| compound | space group | case | functional | remark | result |
|---|---|---|---|---|---|
| In₅P₄As(100) surface | I4̄, #82 | slab thickness = 18.7 Å | HLE16 | - | theoretical min. direct gap 1.313 eV |
| Au₄Pd₂Ca(101) surface | I4/mmm, #139 | slab thickness = 12.7 Å | PBEsol | - | work function φ 5.0 eV |
| ZnP₂O₄H₄ | Pmma, #51 | neutral vacancy on the zinc sublattice, 44-atom supercell, referenced to the pure elements | optB88-vdW | doubtful: it includes the strain energy of another functional's geometry | defect formation enthalpy ΔH_f 6.8 eV |
| cubic dicalcium stannide | - | arsenic atom occupying a tin lattice site, substituted fraction x = 1/8 | vdW-DF-C09 | doubtful: the moment doesn't fit the electron count, so bands are partly filled on this k-mesh | total spin moment per cell 0.661 μ_B; maximum spin magnetic moment on a single atom 0.046 μ_B |
| Sr3Ga2GeSi | C2 | - | r²SCAN | - | electronic DOS in a window of about ±0.4 eV centered on the Fermi energy 0.270 states/eV per atom |
| Ru₆NbTa | I4/mmm, #139 | neutral vacancy on the niobium sublattice, 32-atom supercell, referenced to the pure elements | MS0 | doubtful: it includes the strain energy of another functional's geometry | defect formation enthalpy ΔH_f 4.9 eV |
| SnHfO₄ | P4̄2₁m, #113 | neutral tin antisite on the hafnium site, 24-atom supercell, referenced to the pure elements | SCAN | doubtful: it includes the strain energy of another functional's geometry | defect formation enthalpy ΔH_f 5.7 eV |
| L12 TaCo3 | Pm-3m | As substituting for Ta, 1 in 8 | mBEEF | doubtful: it includes the strain energy of another functional's geometry | substitutional energy 1.1 eV |